We ran r2SCAN ΔSCF on r2SCAN+rVV10 geometries on a surface Hf atom (bonded to 6 O, and to Cl of the adsorbate; 1.3 Å below the adsorbate-free surface's top heavy atom; one of 2 alike) beside reacted Cl2 (split into Cl (on O) and Cl (on Hf)) on clean monoclinic HfO2(-111) surface (at a coverage of 0.76/nm²) (remark: its lab check passed, but had no case like this; other products may be lower; less sure for a transition metal in a compound) and found that its ΔBE(Hf 4f7/2) vs. the substrate peak is 0.15 eV, its initial-state component of the Hf 4f7/2 binding energy shift with respect to the substrate line is 0.11 eV and its Hf 4f7/2 XPS shift due to final-state effects, measured from the substrate's own peak is 0.04 eV.